Computed values

| Crystal | Functional | Remark | Result |
|---|---|---|---|
| CH2CCHNH2 adsorbed on Al/Cu-terminated θ-CuAl2(101) | rev-vdW-DF2 | - | ΔE_ZPE upon adsorption 0.07 eV; net charge of the adsorbed species by Bader analysis -1.49 e; ΔWF on adsorption, 1.41 nm² per adsorbate -0.68 eV; highest harmonic vibrational frequency of the adsorbate 3389 cm^-1 |
| C2H4* on Ir(100) | rev-vdW-DF2 | - | ΔE_ZPE upon adsorption 0.05 eV; net charge of the adsorbed species by Bader analysis -0.08 e; ΔWF on adsorption, 1.19 nm² per adsorbate -0.40 eV; highest harmonic vibrational frequency of the adsorbate 3031 cm^-1 |
| NO adsorbed on the (10-11) facet of Ni2Al3 with Al as the terminating layer | rev-vdW-DF2 | - | ΔE_ZPE upon adsorption 0.05 eV; net charge of the adsorbed species by Bader analysis -2.53 e; ΔWF on adsorption, 1.21 nm² per adsorbate 0.20 eV; highest harmonic vibrational frequency of the adsorbate 662 cm^-1 |
| CH2CHNCCH2 adsorbed on the Co/Si-terminated CoSi2(110) surface | rev-vdW-DF2 | the surface itself rearranges | ΔE_ZPE upon adsorption 0.1 eV; net charge of the adsorbed species by Bader analysis -2.37 e; ΔWF on adsorption, 1.21 nm² per adsorbate -0.54 eV; highest harmonic vibrational frequency of the adsorbate 3033 cm^-1 |